Simulation summary

Within r2SCAN on HSE06 geometries, an O-site vacancy next to a Cl-for-O substitution in monoclinic ZrO$_{2}$ in P2$_{1}$/c (charge +2, spin 1/2, on the O site with 3 Zr at a mean 2.09 Å and the O site with 3 Zr at a mean 2.09 Å, about C1 symmetry, nucleus: Zr with 6 O at 2.03 to 2.28 Å, 3.48 Å from the atom with the most spin) (remark: not checked against measurements) is found to have a ⁹¹Zr nuclear quadrupole coupling constant (NQCC) of -57.2 MHz.